First-principles data

We ran r2SCAN+rVV10 on Zr(NEt2)4 adsorbed on bare Cu(111) (coverage 0.67 per nm², intact) and found that its minimum H-Cu distance between adsorbate H and surface Cu is 2.03 Å, its maximum adsorption-induced Zr–N bond length change is 0.029 Å, its maximum adsorption-induced C–H bond length change is 0.028 Å and its maximum adsorption-induced C–N bond length change is -0.020 Å.